First-principles data

CsNbW<sub>2</sub>Se<sub>6</sub> in P-62m, hexagonal; HSE06; calculated band-gap energy 1.58 eV